Compound & Case & Functional & Remark & Result \\
\hline
sapphire (Al$_2$O$_3$) & P$_{i}$ migration, path: the lowest for long-range travel, charge -1 & DFT (PBEsol) & not checked against measurements & activation barrier for hopping 1.21 eV \\
gas-phase reaction In(NEtMe) → InH + MeN=CHMe & - & ωB97M-V//PBE0-D3(BJ) & not checked against measurements; the saddle lies below the separated products & ΔH^‡(298 K), single step 119.2 kJ/mol; single-step Gibbs free energy barrier at 298 K and 1 bar 117 kJ/mol; single-step Gibbs free energy barrier at 500 K and 1 bar 116 kJ/mol; single-step Gibbs free energy barrier at 700 K and 1 bar 115 kJ/mol \\
fluorine incorporated in place of oxygen in an amorphous oxide of In, Ga and Zn in the atomic ratio 2:1:3 & O site with original O–In bond lengths of 2.15, 2.18, 2.22 and 2.28 Å, E$_F$ at the CBM, referenced to ½F$_2$ and ½O$_2$ & hybrid DFT (HSE06) & a learned potential made the glass; not checked against measurements; one site in one model; includes a lasting rearrangement of the glass & formation energy in charge state -1 1.02 eV \\
Al-terminated θ-CuAl2(100) under a thin melt-quenched Al2O3 layer & 52 added atoms per nm², averaged over 2 structures, slab cut so its surface layer lies 1.09 Å above the subsurface (Al) layer, lateral cell area 115 Å² & r2SCAN + Boltzmann transport & this method missed its lab check on pure metals; a learned potential made the layer; the bare face reconstructs in this cell & drift-momentum loss fraction 1 − p on electron scattering (specular = 0) 0.724; resistivity size-effect coefficient per surface, Δρ × t, thick-film limit, average over current directions 10.56 μΩ cm nm; dρ/d(1/t) per surface in the thick-film limit, J ∥ [001] 9.16 μΩ cm nm; dρ/d(1/t) per surface in the thick-film limit, J ∥ [010] 11.96 μΩ cm nm \\
reaction Cu(P(CH3)3)(acac)(g) + 3/2 [AlCl3]2(g) + 7/2 H2(g) → CuAl2(s) + Al(acac)Cl2(g) + P(CH3)3(g) + 7 HCl(g) & acac: acetylacetonate & RPBE//rev-vdW-DF2 & this method missed its lab check, putting depositions too far uphill & electronic reaction energy ΔE$_r$ 5.43 eV; Gibbs reaction energy at 200 °C, all gases at 1 bar each 3.31 eV; Gibbs reaction energy at 300 °C, all gases at 1 bar each 2.89 eV; Gibbs reaction energy at 400 °C, all gases at 1 bar each 2.47 eV \\
otherwise hydrogen-terminated Si(111) surface & reaction Ga(CH3)3(g) → Ga(CH3)2* + CH3* (dissociative adsorption) at two neighbouring top atoms (bare Si and bare Si), 1.15 nm² slab cell & r2SCAN+rVV10 & this method missed its lab check on barriers; no saddle was found; the barrier from the intact adsorbed state is unknown & activation barrier relative to the start of the reaction pathway 0.00 eV \\
bare W(110) & reaction HfCp(NMe2)3 → C11H22HfN3* + H* (by C-H scission; HfCp(NMe2)3 = (cyclopentadienyl)tris(dimethylamido)hafnium) at a full inhibitor layer of ethanol (bound by EtOH → C2H5O* + ½ H2; 6.7 per nm²), 1.48 nm² cell, gas at 10 Pa & transition-state theory on optB88-vdW//r2SCAN+rVV10 & not checked against measurements; an unconfirmed saddle; with estimated vibrations & E$_a$(from adsorbed state, 250 °C) in the Arrhenius rate law 2.34 eV; log10 of the forward rate constant from the adsorbed state (s⁻¹) at 250 °C -14.3; log10 of the reactive sticking probability at 250 °C -25.2 \\
gas-phase dissociative ionization e⁻ + Mg(NEtMe)(OH) → Mg(NEtMe) + OH⁺ + 2 e⁻ & - & CCSD(T)//ωB97X-D3(BJ) & not checked against measurements & thermodynamic threshold energy at 0 K 17.71 eV \\
aluminum nitride AlN & N$_{i}$–N$_{i}$ pair, minimum-energy configuration at every charge state & DD-r2SCAN & not checked against measurements & lowest eigenvalue of the elastic dipole tensor in charge state +2, with the Fermi level at the VBM (positive for lattice expansion) 16.3 eV; intermediate principal component of the defect elastic dipole in charge state +2, Fermi energy at the valence-band maximum, positive for a defect that expands the host 24.4 eV; largest elastic dipole eigenvalue at charge +2, Fermi energy at the valence-band maximum (positive if the lattice expands) 34.5 eV \\
clean copper (111) surface & ordered monolayer of the phosphonic acid C11H26NO3P (R-PO(OH)2 → RPO3H* + ½ H2, R = 11-aminoundecyl) & rev-vdW-DF2 & this kind of calculation missed its lab check & packing density with the lowest energy per molecule among 3.64, 4.55 and 5.21 4.55 molecules/nm² \\
electron-impact ion-pair formation from gas-phase SiClBrI$_2$ giving SiBrI$_2$⁺ and Cl⁻ & - & B2GP-PLYP-D3(BJ)//ωB97X-D3(BJ) & not checked against measurements & thermodynamic threshold energy at 0 K 8.05 eV \\
Sc–Sr pair (neutral atoms, isolated) & lowest electronic state identified & scalar-relativistic r2SCAN & - & energy separation of the two lowest-lying electronic configurations found at an internuclear distance of 0.3 Å 0.06 eV; energy separation of the two lowest-lying electronic configurations found at an internuclear distance of 0.35 Å 0.03 eV; energy separation of the two lowest-lying electronic configurations found at an internuclear distance of 0.4 Å 0.48 eV; energy separation of the two lowest-lying electronic configurations found at an internuclear distance of 0.45 Å 0.48 eV; energy separation of the two lowest-lying electronic configurations found at an internuclear distance of 0.5 Å 0.55 eV; energy separation of the two lowest-lying electronic configurations found at an internuclear distance of 0.6 Å 0.43 eV \\
attack of HF$_2$⁻(aq) that breaks the Ga–O bond of Ga(OH)$_2$(H$_2$O)-OSi(OH)$_3$ (a cluster representing gallium silicate) & with 3 extra explicit water molecules and 1 M etchant, route where the new group first attaches to the metal & r2SCAN-D4/SMD//B3LYP-D4 & this method missed its lab check; includes the metal's uptake of water; the metal may hold too few waters; forms with a further bridge, which can be much lower, were left out & free energy of the pre-reaction complex with respect to the isolated reactants at 25 °C -33.1 kJ/mol; ΔG at 25 °C from the separated reactants to the first transition state (Ga–F bond formation with hydrogen transfer) -10.6 kJ/mol; G$_{rel}$ of the 1st intermediate (intact bond, new metal-bound group other than H2O, T = 25 °C, referenced to separated reactants) -49.2 kJ/mol; ΔG$_{TS2}$ relative to the free reactants (Ga-F bond forming, T = 25 °C) -14.5 kJ/mol; G$_{rel}$ of intermediate 2 after coordination of a new non-water ligand to the metal and before bond cleavage (25 °C, reference: separated reactants) -56.1 kJ/mol; ΔG(TS3, H transfer) vs. separated reactants at 25 °C -27.9 kJ/mol \\
gaseous BaF2⁺ & doublet, cation of: barium difluoride & ωB97X-D3(BJ) & - & Hirshfeld charge q(Ba) 1.38 e; Hirshfeld atomic charge of each F -0.19 e; Ba Hirshfeld spin population -0.01; Hirshfeld N$_α$ − N$_β$ for each F atom 0.50 \\
V_Al migration along the CsCl-type RuAl Σ3(112)[1$\bar{1}$0] STGB & - & DFT (PBEsol) & not checked against measurements; not relaxed in its magnetic state & E$_m$ along [11$\bar{1}$] 3.42 eV; excess migration barrier over bulk for the easiest direction 0.37 eV; migration barrier in the easiest direction minus the bulk's, plus the segregation energy -0.84 eV \\
dissociative ionization of gas-phase GaF$_3$ by electron impact to give GaF$_2$⁺ + F + 2e⁻ & - & CCSD(T)//ωB97X-D3(BJ) & not checked against measurements & thermodynamic threshold energy at 0 K 14.48 eV \\
a-Si$_3$N$_4$ with 4.3 NH$_2$/nm² and 4.3 NH/nm² & reaction N-H* + Hf(OtBu)4 → N-Hf(OtBu)3* + tBuOH (Hf(OtBu)4 = tetrakis(tert-butoxo)hafnium) at a full inhibitor layer of acetic acid (bound by AcOH + NH2* → C2H3O2* + NH3; 4.3 per nm²), lateral cell area: 1.16 nm² & r2SCAN+rVV10 & not checked against measurements; its edge-sharing tetrahedra may be unusually reactive; one patch of a glass that a learned potential made; the slab has a lower form & overall reaction energy, separated reactants to separated products 1.10 eV \\
amorphous HfO$_2$ with 6.7 OH groups/nm² & surface Hf atom (bonded to 6 O, and to Br of the adsorbate; 3.1 Å below the adsorbate-free surface's top heavy atom) beside intact adsorbed HfBr4, 0.84 nm⁻² coverage & r2SCAN ΔSCF on r2SCAN+rVV10 geometries & its lab check passed, but had no case like this; one small patch, and a learned potential made the glass; less sure for a transition metal in a compound & Hf 4f7/2 relative binding energy (substrate line set to zero) 0.49 eV; initial-state contribution to the Hf 4f7/2 core-level shift relative to the substrate peak 0.50 eV; final-state contribution to the Hf 4f7/2 core-level shift relative to the substrate peak -0.01 eV \\
decomposition of adsorbed Mo(NH)Cl to adsorbed MoCl and NH over the Mo/N-terminated (001) surface of β-Mo$_2$N & - & optB88-vdW//rev-vdW-DF2 & this method puts whole depositions too far uphill & ΔE$_{rxn}$ (species adsorbed separately) 0.53 eV \\
*Ta(CH$_3$)$_3$Cl + *Al(CH$_3$)$_2$Cl$_2$ → *Ta(CH$_3$)$_4$Cl + *Al(CH$_3$)Cl$_2$ on Al-terminated Al$_3$Ta(110) & - & harmonic transition-state theory on optB88-vdW//rev-vdW-DF2 & the same calculation in rev-vdW-DF2 missed its lab check on barriers; the saddle is only one stage's, and another may be higher; DFT didn't follow the whole path & log10 k$_{fwd}$ (s⁻¹ per site, unit coverages) at 200 °C -9.6; log10 k$_{fwd}$ (s⁻¹ per site, unit coverages) at 300 °C -6.0; log10 k$_{fwd}$ (s⁻¹ per site, unit coverages) at 400 °C -3.4; log10 k$_b$ (s⁻¹ per site, unit coverages) at 300 °C 1.1 \\
t-ZrO$_2$ & K$_{i}$ center & r2SCAN with HSE06 band edges & a lower state may be missing; the carriers may be the host's own; the host's gap may be too narrow; the carriers probably lie mostly on the host's atoms & donor level (+/0) above E$_v$ 4.86 eV; donor level (+/0) below E$_c$ 0.85 eV \\
a shorted capacitor of tetragonal (P4mm) PbTiO3 (001) between Pt(001) electrodes & 21 cation planes thick, ending in TiO2, fcc Pt strained to fit the film, abrupt single-domain model, planes counted from the interface that the polarization points away from & r2SCAN+rVV10 & not checked against measurements & average cation charge from Bader analysis in cation layer 19 2.29 e; average cation charge from Bader analysis in cation layer 20 1.43 e; average cation charge from Bader analysis in cation layer 21 2.12 e \\
gas-phase dissociation TeH(vinyl) → Te(vinyl) + H & - & B2GP-PLYP-D3(BJ)//ωB97X-D3(BJ) & not checked against measurements & D_0 2.58 eV \\
the reaction cyclo[CH(O)CHCHCHCH]* → cyclo[CCHCH(O)CHCH]* + H* on Ir(211) & - & harmonic transition-state theory on optB88-vdW//rev-vdW-DF2 & the same calculation in rev-vdW-DF2 missed its lab check on barriers & lg(k$_{fwd}$/s⁻¹) at 200 °C 3.5; lg(k$_{fwd}$/s⁻¹) at 300 °C 5.2; lg(k$_{fwd}$/s⁻¹) at 400 °C 6.4; log10 k$_b$ (s⁻¹ per site, unit coverages) at 300 °C 8.0 \\